Computed values

adsorbed Al(C2H5)Cl on Al/Ir-terminated IrAl(110) / rev-vdW-DF2 / shortest bond from adsorbate Al to surface Ir: 2.56 Å / shortest bond from adsorbate Al to surface Al: 2.83 Å / shortest bond from adsorbate Cl to surface Al: 2.47 Å / Al-C bond length within the adsorbate: 1.97 Å / longest C-H bond length within the adsorbate: 1.11 Å / C-C bond length within the adsorbate: 1.53 Å